First-principles data

According to r²SCAN on r²SCAN+rVV10 geometries, reacted SiH(NMe2)3 (split into C4H13N2Si (on O) and C2H6N (on Si)) on amorphous SiO₂ after drying, with 1.4 free OH/nm² and exposed, strained Si centers (coverage = 0.69/nm2) (remark: one small patch, and a learned potential made the glass; the surface is metastable, as it has a lower form; other products may be lower) has a change in vacuum level on adsorption (after minus before) of -0.73 eV. At the r²SCAN on r²SCAN+rVV10 geometries level, intact adsorbed PhSH on am-Al₂O₃ with a surface OH concentration of 7.2 per nm² (coverage = 0.90/nm2) (remark: one small patch, and a learned potential made the glass; the surface is metastable, as it has a lower form) shows a change in vacuum level on adsorption (after minus before) of -0.40 eV. At the r²SCAN on r²SCAN+rVV10 geometries level, intact adsorbed EtOH on am-HfO₂ with a surface OH concentration of 6.7 per nm² (coverage = 0.84/nm2) (remark: one small patch, and a learned potential made the glass) shows a change in vacuum level on adsorption (after minus before) of -0.16 eV. According to r²SCAN on r²SCAN+rVV10 geometries, intact adsorbed NH3 on bare non-crystalline InGaZnO₄ (coverage = 0.86/nm2) (remark: one small patch, and a learned potential made the glass) has a change in vacuum level on adsorption (after minus before) of -0.87 eV. At the r²SCAN on r²SCAN+rVV10 geometries level, the adsorbed product of the step N-H* + Hf(NEtMe)4 → N-Hf(NEtMe)3* + HNEtMe on AlN(10-10), with one NH2 on each top Al and one H on each top N (coverage 1.08 per nm²) (remark: the product may have lower forms) shows a change in vacuum level on adsorption (after minus before) of 0.57 eV. According to r²SCAN on r²SCAN+rVV10 geometries, the adsorbed product of the step Si-H* + CoCp2 → Si-Co(C5H5)* + CpH on dimerized Si(100) (2×1) with a monolayer of H, one on each dimer atom (coverage = 0.85/nm2) (remark: the product may have lower forms) has a change in vacuum level on adsorption (after minus before) of -0.41 eV. According to r²SCAN on r²SCAN+rVV10 geometries, the adsorbed product of the step O-H* + HfCl4 → O-HfCl3* + HCl on Ge(100)-(2×1), with one OH and one H on each dimer, and every OH on the same side of the row (coverage 0.78 per nm²) (remark: the product may have lower forms) has a change in vacuum level on adsorption (after minus before) of 0.85 eV. At the r²SCAN on r²SCAN+rVV10 geometries level, intact adsorbed Si2Cl6 on β-Si₃N₄ (0001) with surface densities of 6.0 nm⁻² for NH₂ and 6.0 nm⁻² for NH (coverage = 0.67/nm2) shows a change in vacuum level on adsorption (after minus before) of 1.44 eV. According to r²SCAN on r²SCAN+rVV10 geometries, reacted acetic acid (split into C2H3O2 (on Ga) and H (on N)) on bare GaN(101̄0) surface (coverage = 1.01/nm2) (remark: other products may be lower) has a change in vacuum level on adsorption (after minus before) of -0.68 eV.